Calculated properties

Crystal  Space group  System  Method  Remark  Result  expt.
orthorhombic YGeBi  Cmcm, orthorhombic  -  HSE06 hybrid DFT  -  calculated band gap 0.00 eV  -
rock salt InAs  Fm3̄m, cubic  Na substituting for In, on 1 of 16 sublattice sites  PET-OMAD-S (machine-learned potential)  -  energy of substitution -0.06 eV  -
L12 Au₃Cu  -  Nb substituting for Cu, on 1 of 8 sublattice sites  optPBE-vdW  doubtful: it includes the strain energy of another functional's geometry  energy of substitution 0.64 eV  -
RbCrCl3  C2/c  neutral H interstitial, 40-atom cell  r²SCAN+rVV10  not the ground state  net μ_spin per cell 31 μ_B; largest on-site spin moment 3.576 μ_B  -
PtZnIn  -  slab cut parallel to the (110) plane, approximately 11 Å thick, with Sn on the outermost In sites  r2SCAN meta-GGA  -  D(E) averaged from about 0.2 eV below to about 0.2 eV above E_F 0.396 states/eV per atom  -
rhombohedral ZnInF₆  R3̄, rhombohedral  -  HSE06 hybrid DFT  -  D(E) averaged from about 0.2 eV below to about 0.2 eV above E_F 0.512 states/eV per atom  -
orthorhombic Ge₂N₂O  Cmc2₁, orthorhombic  Re substituting for Ge, 8.33% Re substitution  B3LYP  -  calculated widest gap in the density of states around E_F 2.151 eV; calculated ε(lowest unoccupied) − ε(highest occupied) 2.069 eV; net μ_spin per cell 1 μ_B; largest on-site spin moment 0.445 μ_B  -
orthorhombic LiCN  Pnma, orthorhombic  -  GGA-PBEsol  -  formation energy per atom -0.21 eV/atom  formation enthalpy -121 kJ/mol
(110)-oriented cubic Ba₂SrSeO₆ surface  Fm3̄m, cubic  11.8 Å thick  r²SCAN+SOC  -  electron affinity χ 2.37 eV  -
PtAu  P4/nmm  (101) surface, 10.6 Å film  r2SCAN meta-GGA  -  surface energy γ 1.33 J m⁻²  -
ε-InSe  P-6m2  Rh substituting for In (site 2 of 2), 1 in 16  HSE06+D3(BJ)  doubtful  net μ_spin per cell 0.500 μ_B; largest on-site spin moment 0.328 μ_B  -
(001)-oriented tetragonal Ra₂GeO₄ surface  I4/mmm, tetragonal  6.7 Å thick  GGA-PBEsol  -  VBM depth below vacuum 2.91 eV  -